Fe$_{3}$Ni in R-3m, #166 / DFT (r2SCAN) / a-axis length: 8.036 Å / lattice parameter c: 2.463 Å / theoretical density: 8.181 g cm⁻³ / avg. NN distance r$_{NN}$: 2.461 Å / shortest Ni–X distance (X any atom): 2.461 Å